First-principles data

With HSE06 on r2SCAN geometries, we obtain for an interstitial La atom in amorphous hydrogenated silicon carbonitride, a-SiCN:H, containing 39 at.% H (charge +3, Fermi level at mid-gap, mean over cells' lowest sites) (remark: not checked against measurements; the glass is a bond-switching model; the glass settled further in some cells) a dissolution energy with respect to a free La atom of -2.01 eV.

Calculations on gaseous Mo(CO)2⁺ (sextet, cation of: dicarbonylmolybdenum) with ωB97X-D3(BJ) yield a molybdenum–carbon distance (centre to ligand) of 2.253 Å and a θ(C–Mo–C) of 180 degrees.

Calculations on the protonolysis reaction AlF3 + HN(CH3)2 → Al(N(CH3)2)F2 + HF in the gas phase with ωB97X-D3(BJ) yield an entropy of reaction at 298 K and 1 bar of -16.7 J/(mol K) and a ΔZPVE from reactants to products of -8.1 kJ mol⁻¹.

With RPBE//rev-vdW-DF2, we obtain for the reaction CH3NH2* → CH2NH2* + H* on Co/Si-terminated CoSi(100) (remark: not checked against measurements) an energy change of the surface reaction, each species adsorbed on its own of 0.55 eV.

Calculations on the band of the antisymmetric C-H stretch of CH3 bonded to N (the lower in wavenumber of 2 such; 2 modes per cell) at the reacting site after the step SiMe3(NMe2) → SiMe3* + NMe2* on bare Si(100), with buckled dimers (p(2×2)) (1.2 nm² cell) with rev-vdW-DF2 (remark: the product may have lower forms) yield a mean length of the bonds involved in the stretch of 1.109 Å.

Calculations on the second intermediate in the aqueous cleavage of the Si-O bond of Si(OH)3-OH by H2O2 (keeping its O-O bond) (3 further explicit waters, etchant at 1 mol/L, associative path; at this point: adduct) with B3LYP-D4/C-PCM yield a distance between the central Si and the leaving O of 1.665 Å.

Calculations on In-doped wurtzite AlN with In on 16.7% of cation sites, filling adjacent (0001) planes one after another (stress-free, Al40In8N48 cell) with r2SCAN+rVV10 yield an open-circuit longitudinal sound velocity along the c axis of 9.70 km s⁻¹.

With transition-state theory on optB88-vdW//r2SCAN+rVV10, we obtain for the reaction Hf(NMe2)4 → C8H23HfN4* + H* (by C-H scission, on the surface's metal atoms; Hf(NMe2)4 = tetrakis(dimethylamido)hafnium) at a full inhibitor layer of butylphosphonic acid (bound by BuPO3H2 → PC4H10O3* + ½ H2; 5.6 per nm²), less one molecule per cell, on clean TiN (100) facet (1.78 nm² cell, gas at 10 Pa) (remark: not checked against measurements; from a constrained structure, not a true saddle; the final products' energy is unknown; with estimated vibrations) a log10 of the site-normalized net reaction rate in s⁻¹ at 150 °C, with competing channels neglected of -42.2, a log10 of the site-normalized net reaction rate in s⁻¹ at 250 °C, with competing channels neglected of -35.6 and a log10 of the site-normalized net reaction rate in s⁻¹ at 350 °C, with competing channels neglected of -31.0.

With r2SCAN+rVV10, we obtain for a shorted thin-film capacitor of wurtzite-structured Al0.75Sc0.25N(0001) with C-terminated TaC(111) as top and bottom electrodes (8 cation planes thick, ordered alloy with zigzag chains of the rarer cation, rock-salt TaC strained to fit the film, abrupt single-domain model) (remark: not checked against measurements) a Pz(mid-film structure) − Pz(layered hexagonal) at zero field of 120.2 μC/cm², an electric displacement D at the film center of 122.2 μC/cm², an out-of-plane strain εzz in the middle of the film (vs. bulk at the same in-plane lattice constants) of 0.3 % and a mean out-of-plane polar cation–anion off-centring in the bulk material of 0.55 Å.

Calculations on gaseous SiMe3Br⁺ (doublet, cation of: bromotrimethylsilane) with ωB97X-D3(BJ) yield a ZPE of 2.996 eV.

With transition-state theory on rev-vdW-DF2//r2SCAN+rVV10, we obtain for the reaction Hf(NO3)4 → Hf(NO3)4* (between the inhibitors) at a full inhibitor layer of acetylacetone (enol) (bound by Hacac → C5H7O2* + ½ H2; 2.5 per nm²) on bare Ru(0001) surface (1.57 nm² cell, gas at 10 Pa) (remark: not checked against measurements; from a constrained structure, not a true saddle; other bonds change too; the adsorbed precursor is ionized, so this holds only at about one per cell; the inhibitors move aside, over an unknown barrier; the top may be a constrained point on the way into the layer; with estimated vibrations) a log10 of the site-normalized net reaction rate in s⁻¹ at 150 °C, with competing channels neglected of -2.5, a log10 of the site-normalized net reaction rate in s⁻¹ at 250 °C, with competing channels neglected of -2.4 and a log10 of the site-normalized net reaction rate in s⁻¹ at 350 °C, with competing channels neglected of -2.3.

Calculations on H_i diffusion in scandium trialuminide in No. 221 (at the highest saddle for diffusion in three dimensions, H next to 2 Al and 1 Sc) with r2SCAN yield a vibrational quantum of H for the lower of two modes orthogonal to the reaction coordinate (rigid host) of 148 meV and an upper local-mode energy ħω_⊥ of hydrogen transverse to the path (frozen host) of 189 meV.

With r2SCAN + Boltzmann transport, we obtain for RuSi(110) surface, CsCl prototype, beneath a thin SiO2 film quenched from the melt (layer of 37 atoms per nm², mean of 2 samples, 96 Å² surface cell) (remark: this method missed its lab check on pure metals; a learned potential made the layer; a wider cell would probably scatter more) a fraction of drift momentum lost in surface scattering, 1 - p (0 if specular) of 0.529, a resistivity increase due to surface scattering times film thickness, per surface, for thick films, averaged over the direction of current flow of 17.36 μΩ cm nm, a (ρ − ρ_bulk)·d per surface of a thick film, current parallel to [001] of 14.46 μΩ cm nm and a (ρ − ρ_bulk)·d per surface of a thick film, current parallel to [1-10] of 20.36 μΩ cm nm.

With r2SCAN+rVV10, we obtain for a 3-atom Pd cluster on bare NiSi(010), in the setting Pnma, whose b is the shortest axis (lowest form found, including any reaction with the surface) (remark: this method missed its lab check; may include a change of the surface itself; it reacts with the surface, and a lower structure may well be missing; this method wrongly makes the bulk metal magnetic; the thin slab distorts; the surface is metastable, as it has a lower form) an E/atom above the bulk metal of -1.01 eV.

Calculations on an O atom (bonded to 2 Ga and 1 Zn at 1.87 to 1.97 Å) in low-density a-InGaZnO4 (ρ = 5.53 g/cm³) (defect-free, quenched sample 3) with LAK on r2SCAN geometries (remark: such values missed their lab check; a learned potential made the glass) yield a ¹⁷O QCC (C_Q) of 4.61 MHz.

Calculations on CH2CHCH2NC* ⟶ CH2CHCHNC* + H* at the Ni-terminated (100) facet of δ-phase Ni2Si (lattice constants b < a < c) with optB88-vdW//rev-vdW-DF2 (remark: the same calculation in rev-vdW-DF2 missed its lab check) yield an ETS − EIS, with the adsorbed reactant as initial state of 0.98 eV.

With B2GP-PLYP-D3(BJ)//ωB97X-D3(BJ), we obtain for the gas-phase dissociative ionization e⁻ + AlMe2(OAc) → AlMe2 + OAc⁺ (rearranged) + 2 e⁻ (remark: not checked against measurements) a reaction threshold energy from thermochemistry at 0 K of 13.59 eV.

Calculations on the Ir interstitial (Ir_i) in monoclinic hafnium dioxide in No. 14 (in its lowest form at each charge) with DD-r2SCAN (remark: not checked against measurements) yield a double donor level (+/2+) above Ev of 2.84 eV, a pressure coefficient of ε(+2/+1) − EV of 13 meV/GPa and a rate of change with pressure of EC − ET for the (+2/+1) level of -5 meV/GPa.

With scalar-relativistic LDA, we obtain for an isolated pair of neutral Pd and Os atoms (lowest electronic state found, classical scattering by the repulsive part of the potential, by centre-of-mass energy) (remark: not checked against measurements) a diffusion cross section at 100 eV of 4.91 Å², a diffusion cross section at 300 eV of 3.33 Å², a diffusion cross section at 1000 eV of 2.00 Å² and a diffusion cross section at 3000 eV of 1.14 Å².

With r2SCAN, we obtain for Cl substituting for Ni at the coincidence interface of NiAl(110) with O-terminated α-quartz SiO2(0001) (substituting for Ni 0.2 Å from the interface plane, towards the SiO2, one solute atom per 1.74 nm², matched at 15:8 surface cells, rotated by 30°, SiO2 strained by 2.9% and 0.8%) (remark: not checked against measurements; an idealized interface, with no sites tried inside the SiO2; the partner has distorted; the solute relaxes over 1 Å off that site) a solute segregation energy, referenced to a substitutional site in bulk NiAl (negative values favour segregation) of -5.32 eV.

Calculations on a complex of Si incorporated on the B sublattice and a B vacancy defect (SiB–VB) in c-boron nitride (in the lowest form on its migration path) with r2SCAN (remark: not checked against measurements) yield a lowest eigenvalue of the elastic dipole tensor in charge state -2, with the Fermi level at the VBM (positive for lattice expansion) of 16.8 eV, a P2 (principal elastic dipole components ordered P1 ≤ P2 ≤ P3, positive = expansive), q = -2, EF = E_VBM of 23.6 eV and an elastic dipole tensor, max. principal value (q = -2, EF at VBM, > 0 for expansion) of 26.7 eV.

With r2SCAN, we obtain for a Zn atom (bonded to 4 O; 2.58 Å from the defect) at interstitial H (charge -1; as a hydroxyl; nearest metals Zn at 2.4 Å, Zn at 2.4 Å, Zn at 2.6 Å, Zn at 2.6 Å and Zn at 2.7 Å) in amorphous Ga-Zn oxide (Ga:Zn = 1:5) (remark: such values missed their lab check; a learned potential made the glass; metals trap two of the electrons, and in HSE06 such forms are almost never as stable as charge +1; includes a lasting rearrangement of the glass) a C_Q(⁶⁷Zn) of 23.3 MHz and an asymmetry parameter of the nuclear quadrupole interaction of 0.41.

Calculations on the reaction CCC* → C2* + C* on Si-terminated TiSi(210) (axes b < c < a) with RPBE//rev-vdW-DF2 (remark: the surface itself rearranges) yield an ETS − EIS, with the adsorbed reactant as initial state of 2.20 eV.

Calculations on tBuNH2 adsorbed on hydroxylated monoclinic ZrO2(-111), with 4.5 bridging OH per nm² (coverage 0.75 per nm², intact) with r2SCAN+rVV10 yield a surface deformation energy of 0.19 eV, an adsorbate preparation energy of 0.03 eV, an adsorbate-surface interaction energy relative to the deformed fragments of -1.66 eV and an E_ads,nl (nonlocal dispersion part of the adsorption energy) of -0.42 eV.